Calculated properties

formula, case, theory, result
antipolar orthorhombic Pbca HfO2, "clamped to the polar phase's (011) plane at +2% biaxial strain, in its own lowest orientation", r²SCAN+rVV10, mean atomic charge of Hf from Bader analysis 2.73 e; mean atomic charge of O from Bader analysis -1.37 e
Pca2₁ Hf0.5Zr0.5O2, "(111) film at -1% biaxial strain, one quasi-random Hf16Zr16O64 cell", r²SCAN+rVV10, mean atomic charge of Hf from Bader analysis 2.73 e; mean atomic charge of Zr from Bader analysis 2.69 e; mean atomic charge of O from Bader analysis -1.35 e